Crystal, Space group, Method, Remark, Result
Li5Cu2O8, "Amm2, No. 38", DFT-PBE, -, maximum atomic magnetic moment μ_max 0.38 μ_B; spontaneous magnetization 0.05 T; magnitude of the spin polarization at the Fermi level 74 %; energy of the lowest non-ferromagnetic order relative to the ferromagnetic state 22.4 meV per magnetic atom
CoP2O7, P21, r2SCAN+U, -, maximum atomic magnetic moment μ_max 0.94 μ_B; spontaneous magnetization 0.00 T; energy of the lowest non-ferromagnetic order relative to the ferromagnetic state -1 meV per magnetic atom
FeH(OH)F2·H2O, "Cm, No. 8", r2SCAN+rVV10, -, maximum atomic magnetic moment μ_max 3.93 μ_B; spontaneous magnetization 0.00 T; energy of the lowest non-ferromagnetic order relative to the ferromagnetic state -111.2 meV per magnetic atom
CoCuBi2O6, "R3, No. 146", r2SCAN+rVV10, -, maximum atomic magnetic moment μ_max 0.79 μ_B; spontaneous magnetization 0.21 T; magnitude of the spin polarization at the Fermi level 100 %; energy of the lowest non-ferromagnetic order relative to the ferromagnetic state 36 meV per magnetic atom
Mn2Sr4O7, "Amm2, No. 38", r2SCAN+U, the magnetic order is undecided, maximum atomic magnetic moment μ_max 3.29 μ_B; spontaneous magnetization 0.49 T; magnitude of the spin polarization at the Fermi level 100 %; energy of the lowest non-ferromagnetic order relative to the ferromagnetic state 0.6 meV per magnetic atom
Fe3Li5O8, "P2/m, No. 10", r2SCAN+U, the magnetic order is undecided, maximum atomic magnetic moment μ_max 3.97 μ_B; spontaneous magnetization 1.09 T; magnitude of the spin polarization at the Fermi level 96 %; energy of the lowest non-ferromagnetic order relative to the ferromagnetic state 4 meV per magnetic atom
ReLaBa2O6, "I4/m, No. 87", DFT-HSE06, -, maximum atomic magnetic moment μ_max 0.90 μ_B; spontaneous magnetization 0.00 T; energy of the lowest non-ferromagnetic order relative to the ferromagnetic state -55 meV per magnetic atom
Ti8Sb, P63/mmc, DFT-r2SCAN, -, maximum atomic magnetic moment μ_max 0.89 μ_B; spontaneous magnetization 0.00 T; magnitude of the spin polarization at the Fermi level 0.0 %